Within r2SCAN, C15 Laves phase Pd₂Ba [Fd3̄m] is found to have a magnetization M of 0.00 μB/atom.
ordered Cs₀.₂Li₀.₈Cl [Pmmn] was studied in PBE, where its magnetization M equals 0.00 μB/atom.
Cu₃Tl₄F₁₂ [Immm] was studied in r2SCAN, where its magnetization M equals 0.05 μB/atom.
TlPb2F5 [Cmcm] was studied in r2SCAN, where its magnetization M equals 0.00 μB/atom.
Within r2SCAN, Fe₅Tl₃O₉ [C2] is found to have a magnetization M of 0.00 μB/atom.
AgLuSrTe₃ [Cmcm] was studied in PBEsol, where its magnetization M equals 0.00 μB/atom.
Within r2SCAN, Sr2CrMn2As2O2 [I4/mmm] is found to have a magnetization M of 0.00 μB/atom.
Within r2SCAN, Ag₄GdK [F4̄3m] is found to have a magnetization M of 0.00 μB/atom.
Within r2SCAN, GaMnSr₂O₅ [Cmc2₁] is found to have a magnetization M of 0.00 μB/atom.
wurtzite MgSe [P6₃mc] was studied in r2SCAN+rVV10, where its magnetization M equals 0.00 μB/atom.
La4C2Cl5 [P2/m] was studied in r2SCAN+rVV10, where its magnetization M equals 0.00 μB/atom.
AlCu₅Mn₂ [P4/mmm] was studied in r2SCAN, where its magnetization M equals 0.98 μB/atom.
VNiBr₆ [R3̄] was studied in r2SCAN+U+rVV10 (remark: the magnetic order is undecided), where its magnetization M equals 0.12 μB/atom.
Within r2SCAN, Be₃NiNb₂ [P6₃/mmc] is found to have a magnetization M of 0.22 μB/atom.
Within r2SCAN, Be₃Co [P3m1] is found to have a magnetization M of 0.00 μB/atom.
Within r2SCAN+U, LiFe(SeO3)2 [I-42d] is found to have a magnetization M of 0.00 μB/atom.